First-principles data

Task: estimate the r2SCAN+rVV10//rev-vdW-DF2 result for H₂/Ir(100) (remark: the same calculation in rev-vdW-DF2 missed its lab check on binding energies; some starts fell apart, so it may be short-lived).
Answer: harmonic ΔG_ads at 200 °C, 10 Pa 0.64 eV, harmonic ΔG_ads at 300 °C, 10 Pa 0.77 eV and harmonic ΔG_ads at 400 °C, 10 Pa 0.90 eV

Task: estimate the RPBE//rev-vdW-DF2 result for CO/Rh(100) (remark: the same calculation in rev-vdW-DF2 missed its lab check on binding energies).
Answer: harmonic ΔG_ads at 200 °C, 10 Pa -0.51 eV, harmonic ΔG_ads at 300 °C, 10 Pa -0.28 eV and harmonic ΔG_ads at 400 °C, 10 Pa -0.05 eV